DFT results

Ta (Im-3m), randomly placed W atoms on Ta sites, 25.0 for every 100 atomic sites of the perfect crystal; PBEsol; shortest distance from W to the nearest W: 2.71 Å; shortest distance from W to the nearest Ta: 2.73 Å; shortest distance from Ta to the nearest Ta: 2.76 Å